{"compound": "Ti2TaMo3 (110) surface", "space_group": "P4mm", "system": "film 8.9 angstroms in thickness", "method": "DFT-r2SCAN", "work function φ [eV]": 4.59}
{"compound": "MgP4", "space_group": "P-1", "system": "tellurium-on-phosphorus substitution (Te_P) (4-fold site), substituted fraction x = 1/24", "method": "SG4", "calculated energy separation between the highest filled and lowest empty states [eV]": 0.000}
{"compound": "Cs3MnO3", "space_group": "P1", "system": "neutral cesium vacancy (V_Cs) (5-fold site), 28 atoms/cell", "method": "r2SCAN+rVV10", "total magnetic moment per cell [μ_B]": 1, "highest spin moment of any atom [μ_B]": 3.187}
{"compound": "Y2HfP3", "space_group": "I4/mmm", "method": "DFT-PBEsol", "remark": "without LO-TO splitting", "top zone-centre optical mode [cm⁻¹]": 342}
{"compound": "Au2Ag7Ga2 (010) surface", "space_group": "C2/m", "system": "film 4.0 angstroms in thickness", "method": "r2SCAN+SOC", "remark": "doubtful: it includes the strain energy of another functional's geometry", "specific surface energy [J/m²]": 1.08}
{"compound": "Ba3Mg4La (110) surface", "space_group": "P4/mmm", "system": "film 5.9 angstroms in thickness", "method": "HSEsol", "work function φ [eV]": 2.68}
{"compound": "Cu2Al (001) surface", "space_group": "I41/amd", "system": "film 11.1 angstroms in thickness", "method": "DFT-r2SCAN", "nearest-neighbor distance averaged over all atoms [angstrom]": 2.551, "vertical distance between the film's topmost and bottommost nuclei [angstrom]": 9.207, "shortest nearest-neighbor distance [angstrom]": 2.540}
{"compound": "Sr5Au2Ga", "space_group": "Fmmm", "system": "cadmium-on-gallium substitution (Cd_Ga), substituted fraction x = 1/4", "method": "rev-vdW-DF2", "N(E) within ~0.4 eV of EF [states/eV per atom]": 0.753}
{"compound": "Mg3Y2 (110) surface", "space_group": "P4/mmm", "system": "film 5.3 angstroms in thickness", "method": "PET-MAD-S 1.6 (machine-learned potential)", "specific surface energy [J/m²]": 0.90}
{"compound": "lonsdaleite (C)", "method": "TASK", "hole conductivity effective mass (directional harmonic mean) [mₑ]": 0.378, "observed": "C (diamond, Fd-3m): hole mass = 1.1 m_e (single crystal, 1e+16 carriers per cm³, 300 K, type IIb, p-type, optical)"}
{"compound": "URuGa (10-10) surface", "space_group": "P-62m", "system": "film 17.4 angstroms in thickness", "method": "BEEF-vdW", "calculated VBM–CBM gap [eV]": 0.00, "observed": "bulk URuGa (ZrNiAl type, P-62m): band gap = 0 eV (a metal, no gap)"}
{"compound": "CuTa2O6", "space_group": "Imm2", "system": "titanium-on-tantalum substitution (Ti_Ta), substituted fraction x = 1/8", "method": "DFT-HSE06", "ΔE_sub [eV]": 2.15}
{"compound": "Hf3ZrFe4", "space_group": "P4/mmm", "system": "(110) surface, 4.4 Å film", "method": "DFT-PBEsol", "remark": "doubtful", "N(E) within ~0.2 eV of EF [states/eV per atom]": 1.440}
{"compound": "RhAl8 (100) surface", "space_group": "I4/mmm", "system": "film 12.6 angstroms in thickness", "method": "DFT-HSE06", "calculated VBM–CBM gap [eV]": 0.00}
{"compound": "CdZn3S2Se2", "space_group": "P-4m2", "system": "neutral cadmium interstitial (Cd_i), 32 atoms/cell", "method": "DFT-r2SCAN", "maximum atomic displacement in the host lattice [angstrom]": 0.301}
{"compound": "MgYRh (10-10) surface", "space_group": "P-62m", "system": "film 12.5 angstroms in thickness", "method": "r2SCAN+SOC", "N(E) within ~0.2 eV of EF [states/eV per atom]": 0.424}
{"compound": "InSb3S2Te4", "space_group": "P1", "system": "atomically thin sheet, 1-layer-thick film", "method": "vdW-DF", "remark": "doubtful: it includes the strain energy of another functional's geometry", "heat of formation [eV/atom]": -0.16}
{"compound": "Ti5Cu3", "space_group": "P4/mmm", "system": "neutral titanium vacancy (V_Ti) (site 3 of 3), 32-atom cell, Cu-rich growth conditions", "method": "DFT-r2SCAN", "formation energy E_f [eV]": 3.10}
{"compound": "CsBr2F", "space_group": "P4/mmm", "method": "DFT-HSE06", "CBM effective mass [mₑ]": 0.43}
{"compound": "Zr2Ta2Rh", "space_group": "I4/mmm", "method": "DFT-PBEsol", "V/N [Å³/atom]": 18.2}
{"compound": "FeCo4", "space_group": "R-3m", "system": "(0001) surface, 4.0 Å film", "method": "optB88-vdW", "remark": "doubtful: it includes the strain energy of another functional's geometry", "specific surface energy [J/m²]": 3.03}
{"compound": "Y2Pd4GaGe3", "space_group": "C222", "system": "bismuth-on-germanium substitution (Bi_Ge) (4-fold site), substituted fraction x = 1/9", "method": "r2SCAN+rVV10", "N(E) within ~0.4 eV of EF [states/eV per atom]": 0.482}
{"compound": "Sn3Sb4", "space_group": "P-43m", "system": "neutral antimony interstitial (Sb_i), 28-atom cell, Sb-rich growth conditions", "method": "DFT-PBEsol", "formation energy E_f [eV]": 0.90}
{"compound": "NiCu3Al6", "space_group": "P3m1", "system": "neutral copper vacancy (V_Cu) (site 3 of 3), 30-atom supercell, elemental reference states", "method": "DFT-PBEsol", "formation energy E_f [eV]": 0.75}